HSE06 (partly with r2SCAN force constants) + T-matrix and Boltzmann transport predicts that a Co dopant on a Si site in 4H-CSi (4H, Si(h) site, charge state -2, 3 unpaired electrons, free-carrier scattering neglected, defect concentration 1×10²⁰ cm⁻³, directionally averaged) (remark: the same calculation in r2SCAN missed its lab check on dopants that give free carriers; the defect's scattering is probably a little low; leaves out scattering by the defect's spin or reorientation; from a small supercell, whose images affect the defect strongly) has a lattice thermal conductivity κ$_{L}$ at 300 K including only the force-constant perturbation of the defect of 322 W m-1 K-1.
HSE06 (partly with r2SCAN force constants) + T-matrix and Boltzmann transport gives a Se dopant on an O site in rocksalt MgO (electrically neutral) (remark: the same calculation in r2SCAN missed its lab check) a 300 K lattice thermal conductivity at a defect density of 1E17 cm-3 of 54.8 W m-1 K-1, a κ$_{L}$ at 300 K with 1 × 10¹⁸ defects/cm³ of 54.5 W m-1 K-1, a κ$_{lat}$(300 K) at a defect concentration of 1×10¹⁹ cm⁻³ of 51.4 W m-1 K-1, a lattice heat conductivity for 1 × 10²⁰ defects per cubic centimetre at 300 K of 38.0 W m-1 K-1 and a phonon thermal conductivity at 300 K and a defect density of 1 × 10²¹ cm⁻³ of 18.1 W m-1 K-1.
HSE06 (partly with r2SCAN force constants) + T-matrix and Boltzmann transport gives S on Si's site in diamond cubic Si [Fd-3m] (charge +1, 1 unpaired electron, no free-carrier scattering) (remark: the same calculation in r2SCAN missed its lab check on dopants that give free carriers; leaves out scattering by the defect's spin or reorientation; rough, as it's largely extrapolated to long waves; from a small supercell, whose images affect the defect strongly) a phonon thermal conductivity at 300 K and a defect density of 1 × 10²¹ cm⁻³ of 21.7 W m-1 K-1.
r2SCAN + T-matrix and Boltzmann transport gives a Sc dopant on a Si site in beta-N$_{4}$Si$_{3}$ (q = -1, defect density 1×10²⁰ cm⁻³, without phonon-carrier scattering, orientational average) (remark: this method missed its lab check on dopants that give free carriers; the defect's scattering is probably a little low; this method makes the pure crystal's conductivity far too high) a phonon thermal conductivity at 300 K with mean free paths limited to 20 nm by boundary scattering of 16.9 W m-1 K-1, a phonon thermal conductivity at 300 K with mean free paths limited to 100 nm by boundary scattering of 30.5 W m-1 K-1 and a phonon thermal conductivity at 300 K with mean free paths limited to 1000 nm by boundary scattering of 50.0 W m-1 K-1.
PBEsol (partly with r2SCAN force constants) + T-matrix and Boltzmann transport gives a vacancy on the O sublattice of rutile O$_{2}$Sn [#136] (q = +2, defect density 1×10²⁰ cm⁻³, without phonon-carrier scattering, orientational average) (remark: the same calculation in r2SCAN missed its lab check on dopants that give free carriers; the defect's scattering is probably a little low; a lower structure may have been missed; this charge state may not be the stable one) a phonon thermal conductivity at 300 K with mean free paths limited to 20 nm by boundary scattering of 9.09 W m-1 K-1, a phonon thermal conductivity at 300 K with mean free paths limited to 100 nm by boundary scattering of 15.4 W m-1 K-1 and a phonon thermal conductivity at 300 K with mean free paths limited to 1000 nm by boundary scattering of 22.5 W m-1 K-1.
r2SCAN + T-matrix and Boltzmann transport gives Hf on Ga's site in wurtzite GaN [P63mc] (charge +1, no free-carrier scattering, 1e20 defects/cm³, averaged over directions) (remark: this method missed its lab check on dopants that give free carriers; the defect's scattering is probably a little low) a phonon thermal conductivity at 300 K with mean free paths limited to 20 nm by boundary scattering of 16.8 W m-1 K-1, a phonon thermal conductivity at 300 K with mean free paths limited to 100 nm by boundary scattering of 36.7 W m-1 K-1 and a phonon thermal conductivity at 300 K with mean free paths limited to 1000 nm by boundary scattering of 63.7 W m-1 K-1.
HSE06 (partly with r2SCAN force constants) + T-matrix and Boltzmann transport gives interstitial As in diamond-cubic Ge [Fd-3m] (charge -1, no free-carrier scattering) (remark: the same calculation in r2SCAN missed its lab check on dopants that give free carriers; from a small supercell, whose images affect the defect strongly) a 300 K lattice thermal conductivity at a defect density of 1E17 cm-3 of 66.3 W m-1 K-1, a κ$_{L}$ at 300 K with 1 × 10¹⁸ defects/cm³ of 64.7 W m-1 K-1, a κ$_{lat}$(300 K) at a defect concentration of 1×10¹⁹ cm⁻³ of 55.2 W m-1 K-1, a lattice heat conductivity for 1 × 10²⁰ defects per cubic centimetre at 300 K of 31.9 W m-1 K-1 and a phonon thermal conductivity at 300 K and a defect density of 1 × 10²¹ cm⁻³ of 11.9 W m-1 K-1.
HSE06 (partly with r2SCAN force constants) + T-matrix and Boltzmann transport predicts that Mg on Al's site in wurtzite AlN [P63mc] (charge -1, no free-carrier scattering, 1e20 defects/cm³, averaged over directions) (remark: the same calculation in r2SCAN missed its lab check on dopants that give free carriers; the defect's scattering is probably a little low) has a phonon thermal conductivity at 300 K with mean free paths limited to 20 nm by boundary scattering of 33.8 W m-1 K-1, a phonon thermal conductivity at 300 K with mean free paths limited to 100 nm by boundary scattering of 85.7 W m-1 K-1 and a phonon thermal conductivity at 300 K with mean free paths limited to 1000 nm by boundary scattering of 176 W m-1 K-1.